bare Ta(110), intact adsorbed SiMe3(NHSiMe3), coverage 0.81 per nm²; r²SCAN on r²SCAN+rVV10 geometries; work function with the adsorbate present: 3.33 eV
bare Mo(110) slab, intact adsorbed SiMe3F, coverage 0.89 per nm²; r²SCAN on r²SCAN+rVV10 geometries (remark: at best metastable, as a reacted form is lower); work function with the adsorbate present: 3.64 eV
bare Cu(100), intact adsorbed N2O, coverage 0.99 per nm²; r²SCAN on r²SCAN+rVV10 geometries (remark: at best metastable, as a reacted form is lower); work function with the adsorbate present: 5.07 eV
Ru(0001), with a quarter layer of O in hcp hollows (2×2), intact adsorbed Cr(CO)6, coverage 0.99 per nm²; r²SCAN on r²SCAN+rVV10 geometries (remark: at best metastable, as a reacted form is lower); work function with the adsorbate present: 5.23 eV
clean (100) surface of TiN, intact adsorbed CF2, coverage 0.86 per nm²; r²SCAN on r²SCAN+rVV10 geometries; work function with the adsorbate present: 3.26 eV